| Formula | Case | Theory | Hirshfeld charge on the Te atom [e] | Hirshfeld charge on the hydroxo ligand [e] | Hirshfeld charge on the tert-butoxo ligand [e] | Hirshfeld spin population on the Te atom | Hirshfeld spin population on the hydroxo ligand | Hirshfeld spin population on the tert-butoxo ligand |
|---|---|---|---|---|---|---|---|---|
| gaseous Te(OH)(OtBu)⁺ | doublet, cation of: (tert-butoxo)(hydroxo)tellurium | ωB97X-D3(BJ) | 0.84 | 0.00 | 0.16 | 0.71 | 0.11 | 0.17 |